H2-based thermal ALD of rhodium on Rh(111) from the acetylacetonate precursor Rh(C2H4)2(acac) (doses: 10 Pa for 2 s then 100 Pa for 10 s, with 5 s purges, acac: acetylacetonate) was studied in a mean-field microkinetic model on optB88-vdW//rev-vdW-DF2 (worse than guessing on published processes) (remark: this model missed its lab check; the model has no sink for the precursor's carbon, so any that stays limits growth; no growth of Rh, with solid C favoured; that may be false, as this functional puts deposition too far uphill; not yet steady), where its net Rh growth per cycle (100 °C) equals 0.052 atoms/nm².